DFT results

Mn1 Se4 Te1 Zn4 in I-4 (at the lattice parameters of Cd4MnSe4Te) was studied in GGA-PBEsol, where its arithmetic mean of the Voigt and Reuss shear moduli equals 20.99 GPa, its Hill Young's modulus E_H equals 48.90 GPa, its second-order elastic constant C11 equals 49.12 GPa, its second-order elastic constant C12 equals 10.34 GPa, its second-order elastic constant C13 equals 13.52 GPa and its second-order elastic constant C33 equals 45.72 GPa. Mg1 Pb2 Te4 Zn1 in Pmm2 (at the lattice parameters of MgCd2ZnTe4) was studied in B3LYP (remark: doubtful: the cells may differ in a second way, such as a distortion that only some of them made, so their differences needn't come from the stated change), where its computed smallest valence-to-conduction band gap at the same k-point equals 1.211 eV. Ge1 I2 O2 Sn1 in P4mm (at the lattice parameters of GeSnO2Br2) was studied in r²SCAN+rVV10, where its near-Fermi-level density of states (DOS, window half-width ≈ 0.2 eV) equals 0.474 states/eV per atom. GaSnBi2 in Fm-3m was studied in HSE12s+SOC, where its near-Fermi-level density of states (DOS, window half-width ≈ 0.2 eV) equals 0.459 states/eV per atom. Within r²SCAN, Ag1 F1 Ra1 S1 in P4/nmm is found to have a hole eff. mass (directional harmonic avg.) of 0.818 m_0. Al1 Hf1 N3 Nb1 in P-3m1 (ordered, space group P-3m1, 0% unlike pairs) was studied in HSE, where its computed bandgap equals 0.00 eV. Within PET-OMAD-S (machine-learned potential), Cu1 Ni1 Ru1 in Imm2 (+0.8% [010] uniaxial strain) is found to have a mean atomic volume of 11.8 Å^3/atom. As4 In5 Sb1 in I4/mmm was studied in r²SCAN, where its unit-cell edge length a equals 4.083 Å, its c-axis lattice parameter equals 28.89 Å, its mass density equals 6.865 g/cm^3, its ⟨d_NN⟩ equals 2.826 Å, its shortest center-to-vertex distance in the Sb coordination polyhedron equals 2.887 Å and its longest Sb–neighbour distance in the first coordination sphere equals 3.037 Å. Ca1 O9 Sr2 Ti3 in Pm was studied in r²SCAN, where its mean atomic volume equals 11.7 Å^3/atom. Within r²SCAN, BaLa2FeO6 in R-3 is found to have a mean atomic volume of 15.0 Å^3/atom. Ce1 Sn1 in Pm-3m was studied in BLYP, where its magnetization M equals 0.61 μB per atom. Fe1 O6 Pb2 Zr1 in Fm-3m was studied in TM, where its magnetization M equals 0.20 μB per atom.